Si(111) with a full monolayer of H in on-top sites, band of the bend of SiH bonded to three Si (18 modes per cell), 1.2 nm² surface cell by PBEsol (remark: not checked against measurements) => infrared intensity (per cell, field normal to the surface) 0.0 km/mol